- Hg3Zn5S6Se2 [P3m1]: hybrid DFT (HSE06) calculated width of the largest electronic gap close to EF 0.702 eV, calculated HOMO-LUMO energy gap ΔEHL 0.702 eV